Simulation summary

lone Sn in polar HfO2 at Δμ(O) = −3 eV was studied in DFT-HSE06, where its first-electron trap depth equals 1.21 eV, its vertical excitation energy of the first trapped electron to the conduction band edge equals 2.52 eV and its binding energy equals 0.000 eV.